Simulation summary

With PBEsol, we obtain for InLa4Te3 (I4/mmm) a DOS within ~0.4 eV of E_F of 0.516 states/eV per atom.
Calculations on a Cr_V center in Mo2S4V (P-1) (1 out of 4) with r2SCAN (remark: doubtful: the cells may differ in a second way, such as a distortion that only some of them made, so their differences needn't come from the stated change) yield a DOS within ~0.4 eV of E_F of 0.326 states/eV per atom.
Calculations on Co3Ga (Pm-3m) with PBEsol yield a DOS within ~0.4 eV of E_F of 1.487 states/eV per atom, a spin polarization around the Fermi energy of -71.23 %, a largest atomic spin magnetic moment of 1.335 μB, a magnetocrystalline anisotropy K per atom (K > 0 for an easy axis) of 0.000 meV per atom, a volumetric magnetocrystalline anisotropy K_mc (positive for easy axis, negative for easy plane) of 0.000 MJ/m³ and a m_L (most magnetic element) of 0.084 μB.
With r2SCAN, we obtain for a P_N center (next to 1 Y and 5 Zr) in N3YZr2 (I4/mmm) (1 out of 15) a DOS within ~0.4 eV of E_F of 0.255 states/eV per atom.
With PBEsol, we obtain for CuTe8V4 (F-43m) a DOS within ~0.4 eV of E_F of 0.580 states/eV per atom, a spin polarization around the Fermi energy of 18.75 %, a G_H of 24.39 GPa, a VRH Young's modulus of 64.27 GPa, a single-crystal elastic constant C11 of 93.75 GPa and a single-crystal elastic constant C12 of 41.23 GPa.
Calculations on AgO2Sr (P4/mmm) with AM05 yield a DOS within ~0.4 eV of E_F of 0.170 states/eV per atom.
With HSE06, we obtain for P substituting for Si (site 2 of 6) in GeSi3C3Sn (P3m1) (5.56% P) a DOS within ~0.4 eV of E_F of 0.083 states/eV per atom.
With r2SCAN, we obtain for a neutral Au vacancy (site 1 of 3) in PdAu3 (Pmm2) (32-atom cell) a DOS within ~0.4 eV of E_F of 0.352 states/eV per atom.
Calculations on a B_O center in anti-ThCr2Si2-type BiLa2O2 (1 out of 10) with HISS yield a DOS within ~0.4 eV of E_F of 0.130 states/eV per atom.
With HSE06, we obtain for a Ga_i^× center in AsBa2GaPt6 (R-3m) (30-atom supercell) a DOS within ~0.4 eV of E_F of 0.271 states/eV per atom.
Calculations on a Hf_Cu center in Cu3Pt (Pm-3m) (1 out of 24) with r2SCAN+SOC yield a DOS within ~0.4 eV of E_F of 0.321 states/eV per atom.
With HSE12s, we obtain for an Y_Nb center in 211 MAX phase AlCNb2 (1 out of 16) a DOS within ~0.4 eV of E_F of 0.293 states/eV per atom.
With rev-vdW-DF2, we obtain for BiLa2Te (R-3m) a DOS within ~0.4 eV of E_F of 0.530 states/eV per atom.
Calculations on a V_W^× center in AlCr4W (F-43m) (24-atom supercell) with PBEsol yield a DOS within ~0.4 eV of E_F of 0.804 states/eV per atom.
Calculations on Ca substituting for Sr (next to 4 Sn and 12 Zn) in Sr2Zn5Sn3 (Cmm2) (1 in 6) with r2SCAN+SOC yield a DOS within ~0.4 eV of E_F of 0.248 states/eV per atom.
Calculations on Pt2ScY (P2_1/m) with r2SCAN+rVV10 yield a DOS within ~0.4 eV of E_F of 0.502 states/eV per atom.
With HSE06, we obtain for COZr4 (P2/m) a DOS within ~0.4 eV of E_F of 0.553 states/eV per atom, a G_H of 73.98 GPa, a VRH Young's modulus of 190.6 GPa, a polycrystalline Poisson's ratio ν (Hill average) of 0.288, an isotropic aggregate V_P of 6.144 km/s and a polycrystalline transverse sound velocity of 3.353 km/s.
With r2SCAN, we obtain for an Ag_V center in CV2 (P-3m1) (1 out of 18) a DOS within ~0.4 eV of E_F of 0.521 states/eV per atom.
Calculations on a Pd_Pt^× center (12-fold site) in AlPdPt2 (Fmmm) (32-atom supercell) with HSEsol yield a DOS within ~0.4 eV of E_F of 0.413 states/eV per atom.
Calculations on an Au_Pt center in CoO2Pt (R-3m) (1 out of 7) with HSE03 (remark: doubtful: the average over energy may be far from the value at the Fermi level itself, and can even change the other way) yield a DOS within ~0.4 eV of E_F of 0.091 states/eV per atom.
Calculations on Sb substituting for Pd in TiPdGe (P-62m) (11.1% Sb) with HSE06 yield a DOS within ~0.4 eV of E_F of 0.447 states/eV per atom.
With HISS, we obtain for a Mo_Si center in C2SiTi3 (P6_3/mmc) (1 out of 8) a DOS within ~0.4 eV of E_F of 0.267 states/eV per atom.
Calculations on a Sc_P^× center (site 2 of 2) in P6Sc5Zr (C2/m) (36-atom supercell) with LDA yield a DOS within ~0.4 eV of E_F of 0.378 states/eV per atom.
Calculations on Co substituting for Ni (next to 2 In, 8 Ni and 2 Ta) in TaNi6In (P4/mmm) (1 in 24) with PBEsol yield a DOS within ~0.4 eV of E_F of 0.635 states/eV per atom.